Y3InO (Pm-3m) (on the lattice of Y3AlO) was studied in MS2, where its near-Fermi-level density of states (DOS, window half-width ≈ 0.2 eV) equals 0.554 states/eV per atom.

trigonal OsTi2 (P-3m1, No. 164) was studied in r2SCAN+SOC, where its near-Fermi-level density of states (DOS, window half-width ≈ 0.2 eV) equals 0.504 states/eV per atom, its highest spin magnetic moment among all atomic sites equals 1.180 μB and its largest absolute orbital contribution to an atom's magnetic moment equals 0.032 μB.